Calculated properties

HSE06 on r2SCAN geometries gives Se-doped AlN (P63mc, 2.78% of N sites substituted, 1.3×10²¹ cm⁻³) (periodic array of neutral dopants, at the undoped r2SCAN lattice, site symmetry m, no spin-orbit coupling) (remark: not checked against measurements) a shift of the valence band edge on doping (aligned at the host's cores) of 0.050 eV, a spectral weight kept by the valence band edge of 86 %, a share of the valence band edge on Se of 10 %, a spin splitting of the valence band edge (minority minus majority) of 0.013 eV, a shift of the conduction band edge on doping (aligned at the host's cores) of -0.004 eV and a spectral weight kept by the conduction band edge of 74 %.
r²SCAN predicts that an interstitial Ni in porous organosilicate glass (SiCOH) (methyl:Si ratio 2:3) (charge +1, mean over cells' lowest sites) (remark: the glass is a bond-switching model) has a Bader charge of Ni of 0.75 e and a net spin moment of 1 μB.
DLPNO-CCSD(T)/CBS//B3LYP-D4 plus ωB97M-V/SMD solvation predicts that the aqueous cleavage of the Si-Sb bond of SiF3-SbH2 (a cluster model of antimony-doped silicon) by OH⁻ (3 further explicit waters, etchant at 1 mol/L, associative path) (remark: this method missed its lab check; in ωB97M-V/SMD it lies below a neighboring minimum, so is no barrier from that side) has a Gibbs energy of the third transition state relative to the separated reactants (H transfer, 25 °C) of -47.9 kJ/mol.
rev-vdW-DF2//r2SCAN+rVV10 predicts that the reaction B(C2H5)2* → BH(C2H5)* + C2H4(g) (β-hydride elimination; the group's β H atom goes to the B atom that bore the alkyl) at the two atoms of one dimer (Ge-B(C2H5)2 and Ge-H) on otherwise H-covered Si(001)-2×1, with its top layer of Ge (2.36 nm² cell) (remark: not checked against measurements; no saddle was found) has an activation barrier of 1.60 eV.
PBE0-D3(BJ)/SMD//B3LYP-D4 predicts that neutral aqueous hydrolysis of Zr(OH)F2–OZr(OH)3 (a cluster mimicking ZrO2) at the Zr–O bond (3 further explicit waters, in pure water, hydrolysis) (remark: this method missed its lab check; includes the metal's uptake of water; the metal may hold too few waters; forms with a further bridge, which can be much lower, were left out) has a Gibbs energy of the reactant complex relative to the separated reactants (25 °C) of -76.3 kJ/mol, a Gibbs energy of the transition state relative to the separated reactants (Zr-O breaks, 25 °C) of -30.6 kJ/mol and a Gibbs energy of the product complex relative to the separated reactants (25 °C) of -48.0 kJ/mol.
rev-vdW-DF2 predicts that the band of the Al-C stretch of CH3 bonded to Al (one mode per cell) at the reacting site after the step AlMe2(OiPr) → AlMe(OiPr)* + Me* on bare Ru(0001) (1.0 nm² cell) (remark: the product may have lower forms) has a mean length of the stretching bonds of 1.968 Å.
r²SCAN gives wurtzite GaN with Zn on 8.33% of the cation sites and Hf on 8.33% of the cation sites ((0001) film at +2% biaxial strain, one quasi-random Ga40Zn4Hf4N48 cell, lowest unconstrained path found for polarization reversal in 48 formula units) (remark: not checked against measurements; a harder search found a lower structure) a switching barrier of 94.5 meV per formula unit.
HSE gives Si on Zr's site next to Si on Zr's site in monoclinic ZrO2 in P21/c (charge -1, spin 1/2, about C1 symmetry, nucleus: Zr with 7 O at 2.02 to 2.29 Å, 3.26 Å from the atom with the most spin) (remark: hardly checked against measurements for such a metal; this charge is never the stable one; much of the isotropic part may be the PAW potential's error; the isotropic part is numerically unsure by about 3 MHz; the orbital term is left out, and may be large; the isotropic part lacks core polarization) an isotropic ⁹¹Zr hyperfine coupling a of 19.7 MHz.